PBE predicts that the BaGeF6 (11-20) surface (No. 166) (7.5 Å thick) has a mean distance to the nearest neighbour of 1.955 Å, a distance between the film's outermost nuclei of 6.357 Å and a shortest distance between two atoms of 1.805 Å.
revPBE gives the CuPt-ordered Ga2PAs (11-20) surface (4.0 Å thick) an electron affinity of 3.59 eV.